Simulation summary

formula & symmetry & theory & remark & formation energy [eV per atom] \\
\hline
TaMo6 & I4/mmm & r2SCAN+SOC & doubtful: it includes the strain energy of another functional's geometry & -0.08 \\
rhombohedral Sr$_{7}$CaRu$_{4}$Ga$_{4}$ & R3m & r2SCAN+D3(BJ)-ATM & doubtful: it includes the strain energy of another functional's geometry & -0.21 \\
orthorhombic LaCu$_{2}$AsP & Cmcm & MACE-MPA-0 (machine-learned potential) & - & -0.72 \\
trigonal RbAu$_{3}$Se$_{2}$ & P$\bar{3}$m1 & PET-OMat-S+D3(BJ) (machine-learned potential) & doubtful: it relaxed to a cell whose proportions differ from the given one's by over 8% & -0.36 \\
monoclinic Ir$_{7}$NiSn$_{3}$Ge & Cm & HSE06 hybrid DFT & doubtful: it includes the strain energy of another functional's geometry & -0.13 \\
Ti3Ga & Pmmn & DFT-LDA & doubtful: it includes the strain energy of another functional's geometry & -0.33 \\
hexagonal Ti$_{2}$NSb & P6$_{3}$/mmc & PET-OMAD-S (machine-learned potential) & - & -1.20 \\
orthorhombic Sc$_{2}$S$_{2}$Se & Immm & MACE-MPA-0 (machine-learned potential) & - & -1.84 \\